Simulation summary

We ran r²SCAN+U, Reuss's bound at 300 K on low-temperature tetragonal NiLa2O4 and found that its Reuss bulk modulus at 300 K by r2SCAN+U is 129.1 GPa.

When the barium calcium zirconium oxide BaCaZr2O6 [#44] is calculated with an optimally tuned hybrid with spin-orbit coupling, the calculated band gap is 5.9 eV.

When ZnCaSi3O8 [#2] is calculated with DFT-r2SCAN, the shear modulus is 42 GPa and the Young's modulus is 108 GPa.

We ran Boltzmann equation in PET-MAD, on a structure that the potential relaxed and DFT didn't on Ga2GeSe [#122] (temperature: 300) and found that its mean lattice thermal conductivity with one isotope of each element at 300 K by the Boltzmann equation in a learned potential is 9.06 W/(m K), its mean width of the phonons, as a share of their frequency, at 300 K by the Boltzmann equation in a learned potential is 1.39 %, its share of the lattice thermal conductivity that is tunnelling between modes at 300 K by the Boltzmann equation in a learned potential is 1.90 %, its share of the heat-carrying phonons' scattering that is by four-phonon collisions at 300 K by the Boltzmann equation in a learned potential is 11.3 % and its free path beyond which half of the heat is carried at 300 K by the Boltzmann equation in a learned potential is 88.9 nm.

When the V-Ru-Os compound V5Ru2Os [#139] is calculated with r²SCAN+rVV10, the density is 10.20 g/cm³, the energy above competing phases is -7 meV/atom, the cohesive energy is 6.22 eV/atom and the states at Fermi level is 0.66 per eV per atom.

When the (0001) surface of MgIn10O16 [R3m] is calculated with DFT-r2SCAN, the surface energy is 0.8 J/m2.

When Ga4GeSb2Te [#82] (temperature: 600, bands: hse06, carriers: holes, doping: 19) is calculated with AMSET without the carriers' screening of phonons (r²SCAN's bands fitted to HSE06's, with spin-orbit coupling), the mobility of holes at 600 K by AMSET is 214 cm²/(V s), the mobility of holes at 600 K by AMSET along the second-best axis is 217 cm²/(V s), the share of polar phonons in the pure crystal's scattering of holes at 600 K is 82 %, the rate at which polar phonons scatter holes in the pure crystal at 600 K is 18.1 per ps, the mobility with 10¹⁹ holes per cm³ at 600 K by AMSET is 138 cm²/(V s) and the conductivity with 10¹⁹ holes per cm³ at 600 K by AMSET is 221 S/cm.

When the manganese zirconium oxide MnZrO3 [#161] (temperature: 300) is calculated with DFT-HSE06, the share of the heat-carrying phonons' scattering that is by four-phonon collisions at 300 K by the Boltzmann equation in HSE06 is 9.0 % and the free path beyond which half of the heat is carried at 300 K by the Boltzmann equation in HSE06 is 45.7 nm.

We ran DFT-r2SCAN on Al5As3S3 [Cm] (temperature: 300, grain: 1) and found that its lattice thermal conductivity in its best direction at 300 K by the Boltzmann equation in r2SCAN is 22.55 W/(m K), its mean lattice thermal conductivity with one isotope of each element at 300 K by the Boltzmann equation in r2SCAN is 20.65 W/(m K), its share of the heat-carrying phonons' scattering that is by four-phonon collisions at 300 K by the Boltzmann equation in r2SCAN is 6.6 %, its free path beyond which half of the heat is carried at 300 K by the Boltzmann equation in r2SCAN is 219.4 nm, its lattice thermal conductivity along a at 300 K by the Boltzmann equation in r2SCAN is 21.86 W/(m K) and its lattice thermal conductivity along b at 300 K by the Boltzmann equation in r2SCAN is 18.15 W/(m K).

When LiNbF6 (lithium hexafluoroniobate) [#148] is calculated with DFT-r2SCAN, the energy of formation is -3.4 eV/atom.

We ran r²SCAN+rVV10, for the best-conducting or the mean polarisation on the silver tin selenide AgSn2Se3 [#164] and found that its energy of the lowest plasmon for the best-conducting or the mean polarisation is 1.08 eV.

We ran the Wannier-Mott model (on r²SCAN's masses and permittivity) on InNaGeSe4 [#14] (remark: by the Wannier-Mott model) and found that its binding energy of the lowest singlet exciton on G0W0's levels is 0.104 eV.